First-principles data

At the HSE06 hybrid DFT level, a Mo dopant on a Si site in 3C-carborundum (3C polytype, charge +1, spin 1/2, about D2d symmetry, nucleus: C with 4 Si at 1.88 to 1.89 Å, 3.63 Å from the atom with the most spin, mean of 4 alike) shows a ¹³C isotropic hyperfine parameter a_iso of -0.78 MHz, a dipolar part of the ¹³C hyperfine interaction, (A∥ − A_iso)/2 of 0.24 MHz, a Voronoi atomic spin population ρ of 0.000 electrons and a N_p↑ − N_p↓ in the atom's PAW sphere of -0.001 electrons.